When the (210) surface plane of Ru7IrB16 (Pmm2) is calculated with r²SCAN, the surface energy σ is 1.95 J m⁻².
When ScCu14Al (Amm2) is calculated with r²SCAN, the cell volume per atom is 12.2 Å³ per atom.